Simulation summary

O6SrZr3 (R32), under 15 GPa
functional: vdW-DF2
remark: doubtful: the gap is so narrow that the bands may be crossed or inverted
theoretical minimum direct band gap: 0.316 eV

ordered Ge1.5Si1.5N4 (P-6)
functional: HSE06@PBE
theoretical minimum direct band gap: 4.763 eV

Sc2In3AlN6 (Pm), +2% uniaxial strain along [100]
functional: HSE06 hybrid DFT
theoretical minimum direct band gap: 2.773 eV

ordered In0.5GaAl0.5O3 (R3), uniaxial [0001] strain of +3%
functional: GW (G₀W₀@PBE)
theoretical minimum direct band gap: 4.340 eV

KScTi2O6 (I-42m)
functional: DFT (PBE)
theoretical minimum direct band gap: 2.094 eV

MgCd4ZnS6 (P3m1), -1.2% biaxial strain in the (10-10) plane
functional: HSE06@PBE
theoretical minimum direct band gap: 2.332 eV

ordered Zn2Sn0.5Si0.5O4 (I-4), cell parameters taken from Zn4GeSiO8
functional: HSE06@PBE
theoretical minimum direct band gap: 3.862 eV

Na3H6TaO7 (R3), +2.4% biaxial strain in the (0001) plane
functional: DFT (PBE)
theoretical minimum direct band gap: 4.517 eV

ordered MgSn0.5Ge0.5O3 (R3), applied [0001]–[11-20] shear of +0.75%
functional: DFT (PBE)
theoretical minimum direct band gap: 3.120 eV

ordered Hf0.25Zr0.5Ti0.25O2 (Pm)
functional: HSE06 hybrid DFT
theoretical minimum direct band gap: 5.232 eV

Ge
functional: r2SCAN meta-GGA
theoretical minimum direct band gap: 0.354 eV

Hg2Zn2SeSTe2 (P3m1)
functional: HSE06 hybrid DFT
theoretical minimum direct band gap: 0.608 eV

ordered GeS0.25Se0.75 (Pm)
functional: rev-vdW-DF2
theoretical minimum direct band gap: 0.975 eV

ordered ZnSe0.5Te0.5 (P3m1), ε_biax = +3% in the (0001) plane, all other strains zero
functional: HSE06@PBE
theoretical minimum direct band gap: 1.274 eV
observed: unstrained ZnSe0.5Te0.5 (alloy, F-43m): band gap = 2.12 eV

HfZrS4 (P2/m)
functional: GW (G₀W₀@PBE)
theoretical minimum direct band gap: 1.724 eV

Li2VNbO6 (R-3)
functional: DFT-LDA
theoretical minimum direct band gap: 1.490 eV